Q: What does DFT-LDA give for TiPtS2Se2 (C2/m)?
A: The volume is 19 Å³/atom.

Task: estimate the PET-MAD-S 1.6 (machine-learned potential) result for Cu2Ag5In3 (Pm) (at 6 GPa).
Answer: volume 17 Å³/atom